| Crystal | Space group | System | Theory | Result |
|---|---|---|---|---|
| MgLaAgSi₂ | I4̄m2 | neutral Si on the Mg site (SiMg), 25 atoms/cell | HSEsol | electronic density of states near the Fermi level (within about 0.4 eV) 0.344 states/eV per atom |
| Cs₂LiFeCl₆ | - | (110) film, about 14 Å thick, with bromine in place of the outermost chlorine | DFT-r2SCAN | highest spin magnetic moment among all atomic sites 4.044 μB |